Calculated properties

Crystal  Symmetry  Case  experiment  Theory  Remark  Result
tetragonal Nb4CoSi  P4/mcc  (001)-oriented surface, NSP calculation  -  DFT-PBEsol  -  surface energy per unit area 2.8 J m-2
monoclinic Ca4CdO5  C2/m  -  -  DFT-r2SCAN  -  average volume per atom 14 A^3/atom
rhombohedral Mg4Rh3Ag  R-3m  -  -  DFT-r2SCAN  -  enthalpy of formation -0.4 eV atom⁻¹
tetragonal Ti4Ni4Si7  I4/mmm  -  -  DFT-r2SCAN  -  enthalpy of formation -0.7 eV atom⁻¹
K2Na4Co2O5  P42/mnm  -  -  DFT-HSE06  -  computed minimum vertical gap between the valence and conduction bands 3.31 eV
Cu2WO5  C2/m  (10-1) surface  -  DFT-r2SCAN  -  surface energy per unit area 0.3 J m-2
hexagonal Hf2ZrB6  P6/mmm  -  -  DFT-r2SCAN  -  computed Eg 0.0 eV
SrBi2O6  P-31m  -  -  r²SCAN, quasi-harmonic to first order  -  c-axis CTE at 300 K (r2SCAN) 11.3 ppm/°C
tetragonal potassium chromium trifluoride  I4/mcm  -  -  r²SCAN+U  -  theoretical density 3.35 g/cm³; decomposition energy ΔEd (compound minus competing phases) 46 meV per atom
orthorhombic IrGe  Pnma  (001)-oriented surface  -  DFT-r2SCAN  -  workfunction 4.7 eV
rhombohedral tellurium trioxide  R-3c  -  -  diffusion Monte Carlo on cohesion (with LDA's fixed nodes, against r²SCAN)  -  cohesive energy correction ΔE_coh from diffusion quantum Monte Carlo -0.35 eV atom⁻¹
tetragonal Ti4ZnBi2  I4/mcm  -  -  DFT-r2SCAN  -  average volume per atom 20 A^3/atom
trigonal Cd3Te2Se  P3m1  -  -  r²SCAN+rVV10  -  average volume per atom 33 A^3/atom
cubic Sc4Pt7Ge6  Im-3m  (111)-oriented surface  -  DFT-r2SCAN  -  surface energy per unit area 1.1 J m-2
monoclinic Mg4ZnO5  C2/m  -  -  G0W0 with the Bethe-Salpeter equation (from r²SCAN)  estimated for the indirect exciton, with the direct one at 6.38 eV  computed optical energy gap from BSE on top of G0W0 5.84 eV
thortveitite-type magnesium pyroarsenate  -  -  -  DFT-HSE06  -  computed Eg 5.5 eV
orthorhombic Ba2ZnO3  Pnma  -  -  DFT-r2SCAN  -  theoretical density 6.26 g/cm³; decomposition energy ΔEd (compound minus competing phases) 26 meV per atom; cohesive energy per atom 4.77 eV atom⁻¹
PrPtBi  F-43m  (210) surface  -  DFT-r2SCAN  -  surface energy per unit area 1.1 J m-2
tolovkite (IrSbS)  -  (201)-oriented surface  -  DFT-r2SCAN  -  surface energy per unit area 1.5 J m-2
orthorhombic CaPbZr2O6  Pmc21  -  Pb0.5Ca0.5ZrO3 (alloy): static permittivity = 74 (ceramic, microwave frequency)  r²SCANh  -  low-frequency dielectric constant 41
orthorhombic YSc2Al  Immm  -  -  the RPA on a reaction (on r²SCAN's orbitals, with some energies from r²SCAN)  from its rivals  −ΔE_RPA for N2 uptake 8.39 eV per molecule
monoclinic RbCu2S3  C2/m  (001)-oriented surface  -  DFT-r2SCAN  -  surface energy per unit area 0.1 J m-2
NiSnSb  Pmn21  -  -  the RPA on the bulk modulus (on r²SCAN's orbitals)  -  bulk modulus in the random-phase approximation 89 GPa
pyrochlore calcium pyrotantalate  -  -  -  DFT-r2SCAN  -  computed minimum vertical gap between the valence and conduction bands 2.77 eV
orthorhombic Fe3Al2Si4  Cmcm  (023)-oriented surface, NSP calculation  -  DFT-r2SCAN  -  surface energy per unit area 2.1 J m-2
rhombohedral PbP2S6  R3  light: sun, lifetime: 1, gap: G0W0, bands: semilocal  -  a photovoltaic cell's simulation (drift-diffusion, with G0W0's gap and AMSET on r²SCAN's bands)  -  photovoltaic efficiency η in sunlight 7.8 %; Voc (solar illumination) 0.35 V; Isc per watt of incident sunlight 346 mA/W; FF (solar illumination) 64 %
cubic CrIn4  Im-3m  -  -  PBEsol+DMFT at 600 K with a fixed double counting  -  spectral weight on magnetic ions normalised to the total at the poorer edge of the DMFT energy gap, assigned 0 if there is no gap or a broad band sets it 0.00 %
tetragonal CaCdTe2  I-42d  (102)-oriented surface  -  r²SCAN+rVV10  -  surface energy per unit area 0.4 J m-2
Sr2GaTaO6  I4/m  -  -  DFT-r2SCAN  -  theoretical density 7.05 g/cm³; decomposition energy ΔEd (compound minus competing phases) -36 meV per atom; cohesive energy per atom 6.17 eV atom⁻¹
tetragonal Ti3Zn2Al2  I4/mmm  -  -  DFT-r2SCAN  -  theoretical density 5.00 g/cm³; decomposition energy ΔEd (compound minus competing phases) 23 meV per atom; cohesive energy per atom 3.81 eV atom⁻¹; Fermi-level density of states 0.42 per eV per atom
tetragonal Ti5In4Ga  P4/mmm  -  -  DFT-r2SCAN  -  average volume per atom 18 A^3/atom
KSi2O3N  P6322  -  -  DFT-HSE06  -  computed Eg 5.6 eV